First-principles data

According to r2SCAN+U+rVV10, monoclinic V₂I₃Br [C2/m] has a CBM effective mass of 2.60 m_0.

According to r2SCAN+rVV10, C4H3Cl2NS [P21/c] has a CBM effective mass of 2.10 m_0.

At the r²SCAN level, orthorhombic Tl₂BeF₄ [Pnma] shows a CBM effective mass of 0.68 m_0.

At the r²SCAN level, hexagonal La₃WO₆Cl₃ [P6₃/m] shows a CBM effective mass of 6.30 m_0.

According to r2SCAN+rVV10, triclinic C₁₆H₂₀MnN₆O₈ [P1̄] has a CBM effective mass of 3.10 m_0.

At the r²SCAN level, tetragonal Na₇O₂BrCl₂ [I4/mmm] shows a CBM effective mass of 0.39 m_0.

At the r2SCAN+rVV10 level, BaSrMgAsP [Cmc21] shows a CBM effective mass of 0.40 m_0.

At the r²SCAN level, SrScSi4N7 [P63mc] shows a CBM effective mass of 1.20 m_0.

At the r²SCAN level, orthorhombic BaCaAuN [Cmcm] shows a CBM effective mass of 0.50 m_0.

According to r2SCAN+U, orthorhombic perovskite NdCoO₃ has a CBM effective mass of 1.00 m_0.

According to r2SCAN+rVV10, orthorhombic C₁₄H₉CuN₆S [Ama2] has a CBM effective mass of 3.50 m_0.

At the r2SCAN+U+rVV10 level, CsPmMnBr6 [P312] shows a CBM effective mass of 1.30 m_0.